Relaxed structures from a DFT study of monolayer GaS on a polar monolayer of α-In2Se3-type Ga2Te3; 2×2 on √3×√3 cells, rotated by 30°, the polar layer strained to fit

They can include metastable forms, forms that only their symmetry keeps from distorting, and reference structures, such as a clean host or a free molecule. Many lattices were held, and may come from another functional.

A free-standing sheet (2 Ga and 3 Te atoms), relaxed in r2SCAN+rVV10:
5
Lattice="3.5764 -2.0648 0 3.5764 2.0648 0 0 0 21" pbc="T T F"
Te 0 0 7.073
Ga 2.384 0 8.3
Te 2.384 0 10.847
Ga 4.768 0 12.56
Te 0 0 13.928

A free-standing sheet (2 Ga and 3 Te atoms), relaxed in rev-vdW-DF2:
5
Lattice="3.6004 -2.0787 0 3.6004 2.0787 0 0 0 21" pbc="T T F"
Te 0 0 7.037
Ga 2.4 0 8.286
Te 2.4 0 10.863
Ga 4.801 0 12.576
Te 0 0 13.964

A free-standing sheet (14 Ga, 8 S and 9 Te atoms), loosely relaxed in rev-vdW-DF2:
31
Lattice="6.2361 -3.6004 0 6.2361 3.6004 0 0 0 29" pbc="T T F"
Te 8.313 -2.399 6.933
Te 6.238 1.201 6.933
Te 10.394 1.198 6.933
Ga 0 0 8.184
Ga 4.157 0 8.177
Ga 8.315 0 8.183
Te 0 0 10.764
Te 4.157 0 10.751
Te 8.315 0 10.763
Ga 6.237 -1.201 12.471
Ga 10.393 -1.199 12.471
Ga 8.314 2.4 12.471
Te 4.157 -2.391 13.864
Te 2.087 1.196 13.864
Te 6.228 1.195 13.864
S 7.262 -1.792 17.433
S 4.157 0 17.404
S 10.393 -0.016 17.433
S 7.289 1.808 17.433
Ga 3.132 -1.8 18.52
Ga 0 0 18.527
Ga 6.229 0.011 18.52
Ga 3.112 1.788 18.52
Ga 3.125 -1.8 20.974
Ga 0 0 20.978
Ga 6.233 0.006 20.974
Ga 3.115 1.794 20.974
S 7.272 -1.795 22.066
S 4.157 0 22.074
S 10.391 -0.006 22.066
S 7.282 1.801 22.066

A free-standing sheet (14 Ga, 8 S and 9 Te atoms), loosely relaxed in rev-vdW-DF2:
31
Lattice="6.2361 -3.6004 0 6.2361 3.6004 0 0 0 29" pbc="T T F"
Te 2.081 -1.199 6.932
Te 6.234 -1.199 6.932
Te 4.157 2.398 6.932
Ga 8.312 -2.399 8.181
Ga 6.239 1.202 8.181
Ga 10.394 1.197 8.181
Te 8.312 -2.398 10.759
Te 6.24 1.202 10.759
Te 10.393 1.196 10.759
Ga 0 0 12.477
Ga 4.157 0 12.459
Ga 8.315 0 12.477
Te 2.092 -1.193 13.863
Te 6.223 -1.193 13.863
Te 4.158 2.385 13.863
S 7.29 -1.808 17.433
S 4.157 0 17.406
S 10.393 0.016 17.433
S 7.262 1.792 17.433
Ga 3.112 -1.788 18.52
Ga 0 0 18.526
Ga 6.229 -0.011 18.52
Ga 3.131 1.8 18.52
Ga 3.115 -1.794 20.974
Ga 0 0 20.978
Ga 6.233 -0.006 20.974
Ga 3.125 1.8 20.974
S 7.281 -1.801 22.066
S 4.157 0 22.074
S 10.392 0.006 22.066
S 7.272 1.796 22.066

A free-standing sheet (14 Ga, 8 S and 9 Te atoms), relaxed in r2SCAN+rVV10:
31
Lattice="6.1944 -3.5764 0 6.1944 3.5764 0 0 0 29" pbc="T T F"
Te 0 0 6.948
Te 8.259 0 6.948
Te 4.13 0 6.96
Ga 6.199 -1.194 8.179
Ga 10.324 -1.187 8.179
Ga 8.255 2.382 8.179
Te 2.065 -1.192 10.727
Te 6.195 -1.192 10.727
Te 4.129 2.384 10.727
Ga 8.252 -2.38 12.437
Ga 6.202 1.196 12.437
Ga 10.324 1.183 12.437
Te 0 0 13.819
Te 4.13 0 13.787
Te 8.259 0 13.82
S 7.227 -1.789 17.449
S 10.324 0 17.449
S 7.227 1.788 17.449
S 4.13 0 17.499
Ga 9.285 -1.777 18.541
Ga 0 0 18.529
Ga 6.208 0 18.541
Ga 9.285 1.777 18.541
Ga 9.288 -1.781 20.977
Ga 0 0 20.972
Ga 6.202 0 20.977
Ga 9.288 1.782 20.977
S 4.13 0 22.04
S 7.225 -1.791 22.057
S 10.327 0 22.057
S 7.225 1.791 22.057

A free-standing sheet (14 Ga, 8 S and 9 Te atoms), loosely relaxed in rev-vdW-DF2:
31
Lattice="6.2361 -3.6004 0 6.2361 3.6004 0 0 0 29" pbc="T T F"
Te 2.079 -1.2 6.909
Te 6.236 -1.2 6.909
Te 4.157 2.4 6.909
Ga 0 0 8.297
Ga 4.157 0 8.299
Ga 8.315 0 8.297
Te 8.314 -2.4 10.011
Te 6.237 1.201 10.011
Te 10.394 1.199 10.011
Ga 8.312 -2.399 12.588
Ga 6.239 1.202 12.588
Ga 10.394 1.197 12.588
Te 2.084 -1.197 13.838
Te 6.231 -1.197 13.838
Te 4.157 2.394 13.838
S 4.157 0 17.435
S 7.283 -1.805 17.452
S 10.393 0.009 17.452
S 7.268 1.795 17.452
Ga 3.115 -1.794 18.543
Ga 0 0 18.547
Ga 6.232 -0.006 18.543
Ga 3.126 1.8 18.543
Ga 3.116 -1.799 20.996
Ga 0 0 20.999
Ga 6.236 -0.002 20.996
Ga 3.12 1.801 20.996
S 7.278 -1.8 22.09
S 4.157 0 22.09
S 10.392 0.002 22.09
S 7.274 1.798 22.09

A free-standing sheet (14 Ga, 8 S and 9 Te atoms), loosely relaxed in rev-vdW-DF2:
31
Lattice="6.2361 -3.6004 0 6.2361 3.6004 0 0 0 29" pbc="T T F"
Te 0 0 6.905
Te 4.157 0 6.916
Te 8.315 0 6.904
Ga 8.311 -2.398 8.296
Ga 6.24 1.202 8.296
Ga 10.393 1.196 8.296
Te 6.24 -1.202 10.009
Te 10.393 -1.195 10.009
Te 8.311 2.398 10.009
Ga 6.248 -1.206 12.587
Ga 10.393 -1.187 12.587
Ga 8.304 2.393 12.587
Te 4.157 0 13.804
Te 0 0 13.853
Te 8.315 0 13.856
S 7.275 -1.8 17.443
S 10.394 0 17.443
S 7.275 1.8 17.443
S 4.157 0 17.492
Ga 0 0 18.541
Ga 9.348 -1.79 18.554
Ga 6.248 0 18.554
Ga 9.348 1.79 18.554
Ga 9.351 -1.794 21.006
Ga 0 0 20.999
Ga 6.243 0 21.006
Ga 9.351 1.794 21.006
S 7.274 -1.803 22.101
S 4.157 0 22.085
S 10.397 0 22.101
S 7.274 1.803 22.101

A free-standing sheet (14 Ga, 8 S and 9 Te atoms), relaxed in r2SCAN+rVV10:
31
Lattice="6.1944 -3.5764 0 6.1944 3.5764 0 0 0 29" pbc="T T F"
Te 8.257 -2.383 6.932
Te 6.197 1.193 6.932
Te 10.324 1.19 6.932
Ga 2.065 -1.192 8.301
Ga 6.194 -1.192 8.301
Ga 4.13 2.384 8.301
Te 0 0 10.019
Te 4.13 0 10
Te 8.259 0 10.018
Ga 4.13 0 12.545
Ga 0 0 12.568
Ga 8.259 0 12.567
Te 4.129 -2.37 13.788
Te 2.078 1.185 13.788
Te 6.182 1.185 13.788
S 7.214 -1.78 17.48
S 4.13 0 17.456
S 10.324 -0.015 17.48
S 7.24 1.796 17.48
Ga 3.11 -1.788 18.55
Ga 6.188 0.011 18.55
Ga 3.091 1.777 18.55
Ga 0 0 18.556
Ga 3.104 -1.788 20.988
Ga 0 0 20.992
Ga 6.191 0.006 20.988
Ga 3.094 1.782 20.988
S 7.223 -1.784 22.064
S 4.13 0 22.072
S 10.322 -0.006 22.064
S 7.233 1.789 22.064

A free-standing sheet (14 Ga, 8 S and 9 Te atoms), relaxed in rev-vdW-DF2:
31
Lattice="6.2361 -3.6004 0 6.2361 3.6004 0 0 0 29" pbc="T T F"
Te 0 0 6.936
Te 8.315 0 6.936
Te 4.157 0 6.963
Ga 6.246 -1.206 8.194
Ga 10.393 -1.189 8.194
Ga 8.305 2.394 8.194
Te 2.081 -1.199 10.772
Te 6.234 -1.199 10.772
Te 4.157 2.398 10.772
Ga 8.297 -2.389 12.484
Ga 6.255 1.21 12.484
Ga 10.393 1.179 12.484
Te 4.157 0 13.839
Te 0 0 13.893
Te 8.315 0 13.896
S 7.275 -1.801 17.407
S 10.394 0 17.407
S 7.275 1.8 17.407
S 4.157 0 17.463
Ga 9.347 -1.786 18.519
Ga 0 0 18.506
Ga 6.252 0 18.519
Ga 9.346 1.787 18.519
Ga 9.35 -1.792 20.971
Ga 0 0 20.964
Ga 6.246 0 20.971
Ga 9.349 1.792 20.971
S 4.157 0 22.046
S 7.274 -1.803 22.068
S 10.397 0 22.068
S 7.273 1.803 22.068

A free-standing sheet (14 Ga, 8 S and 9 Te atoms), relaxed in rev-vdW-DF2:
31
Lattice="6.2361 -3.6004 0 6.2361 3.6004 0 0 0 29" pbc="T T F"
Te 8.313 -2.399 6.91
Te 6.238 1.201 6.91
Te 10.393 1.198 6.91
Ga 2.079 -1.2 8.299
Ga 6.236 -1.2 8.299
Ga 4.157 2.4 8.299
Te 0 0 10.018
Te 4.157 0 9.997
Te 8.315 0 10.018
Ga 0 0 12.598
Ga 4.157 0 12.571
Ga 8.315 0 12.598
Te 4.157 -2.384 13.839
Te 2.093 1.192 13.839
Te 6.222 1.192 13.839
S 4.157 0 17.428
S 7.262 -1.792 17.453
S 10.393 -0.016 17.453
S 7.289 1.808 17.453
Ga 3.131 -1.8 18.541
Ga 0 0 18.547
Ga 6.229 0.011 18.541
Ga 3.112 1.789 18.541
Ga 3.126 -1.8 20.995
Ga 0 0 20.999
Ga 6.232 0.007 20.995
Ga 3.114 1.794 20.995
S 7.271 -1.796 22.087
S 4.157 0 22.096
S 10.392 -0.006 22.087
S 7.282 1.802 22.087

A free-standing sheet (2 Ga and 3 Te atoms), relaxed in optB86b-vdW:
5
Lattice="3.592 -2.0738 0 3.592 2.0738 0 0 0 21" pbc="T T F"
Te 0 0 7.04
Ga 2.395 0 8.29
Te 2.395 0 10.863
Ga 4.789 0 12.573
Te 0 0 13.961

A free-standing sheet (14 Ga, 8 S and 9 Te atoms), relaxed in optB86b-vdW:
31
Lattice="6.2214 -3.592 0 6.2214 3.592 0 0 0 29" pbc="T T F"
Te 0 0 6.938
Te 8.295 0 6.938
Te 4.148 0 6.964
Ga 6.231 -1.203 8.197
Ga 10.369 -1.186 8.197
Ga 8.286 2.389 8.197
Te 2.076 -1.196 10.772
Te 6.219 -1.196 10.772
Te 4.147 2.392 10.772
Ga 8.278 -2.384 12.482
Ga 6.24 1.207 12.482
Ga 10.368 1.177 12.482
Te 4.148 0 13.838
Te 0 0 13.89
Te 8.295 0 13.893
S 7.258 -1.796 17.403
S 10.369 0 17.403
S 7.258 1.796 17.403
S 4.148 0 17.461
Ga 9.324 -1.782 18.519
Ga 0 0 18.505
Ga 6.238 0 18.519
Ga 9.324 1.782 18.519
Ga 9.327 -1.787 20.966
Ga 0 0 20.959
Ga 6.231 0 20.966
Ga 9.327 1.787 20.966
S 4.148 0 22.044
S 7.257 -1.799 22.066
S 10.373 0 22.066
S 7.256 1.799 22.066

A free-standing sheet (14 Ga, 8 S and 9 Te atoms), relaxed in optB86b-vdW:
31
Lattice="6.2214 -3.592 0 6.2214 3.592 0 0 0 29" pbc="T T F"
Te 8.293 -2.394 6.916
Te 6.223 1.198 6.916
Te 10.369 1.195 6.916
Ga 2.074 -1.197 8.305
Ga 6.222 -1.197 8.305
Ga 4.148 2.395 8.305
Te 0 0 10.022
Te 4.148 0 10
Te 8.295 0 10.021
Ga 0 0 12.598
Ga 4.148 0 12.57
Ga 8.295 0 12.598
Te 4.147 -2.378 13.841
Te 2.089 1.189 13.841
Te 6.207 1.189 13.841
S 7.244 -1.787 17.447
S 4.148 0 17.421
S 10.369 -0.017 17.447
S 7.273 1.804 17.447
Ga 3.125 -1.796 18.537
Ga 0 0 18.543
Ga 6.215 0.012 18.537
Ga 3.104 1.784 18.537
Ga 3.119 -1.796 20.987
Ga 0 0 20.991
Ga 6.217 0.007 20.987
Ga 3.107 1.789 20.987
S 7.254 -1.791 22.082
S 4.148 0 22.091
S 10.367 -0.006 22.082
S 7.265 1.797 22.082
